{"formula": "Mn₄BeB₃", "sg": "Imm2, no. 44", "xc": "r2SCAN meta-GGA", "mass density [g cm⁻³]": 6.18, "formation energy ΔEcp relative to the most competing phases [meV/atom]": 64, "cohesive energy Ec [eV per atom]": 4.74, "DOS at the Fermi level [per eV per atom]": 0.38}
{"formula": "ScAl₂V₈(BO₃)₁₁", "sg": "R32, no. 155", "xc": "r2SCAN meta-GGA", "mass density [g cm⁻³]": 3.93, "formation energy ΔEcp relative to the most competing phases [meV/atom]": 11, "cohesive energy Ec [eV per atom]": 6.57}